transition-state theory on r2SCAN+rVV10 gives the reaction [C6H6N]* + SiH(NMe2)3 → NMe2* + [C6H6N]SiH(NMe2)2 (SiH(NMe2)3 = tris(dimethylamino)silane) at a full inhibitor layer of aniline (bound by aniline → C6H6N* + ½ H2; 5.4 per nm²), less one molecule per cell, on clean Cu(111) (supercell area 1.48 nm², p_gas = 10 Pa) (remark: not checked against measurements; a lower path may exist; a surface atom is drawn up, over an unknown barrier; an inhibitor lifts off the surface, over an unknown barrier; from a constrained structure, not a true saddle; the final products' energy is unknown; with estimated vibrations) a log10 of the net rate per site in s⁻¹, ignoring competing reactions (150 °C) of -49.3, a log10 of the net rate per site in s⁻¹, ignoring competing reactions (250 °C) of -40.3 and a log10 of the net rate per site in s⁻¹, ignoring competing reactions (350 °C) of -34.2.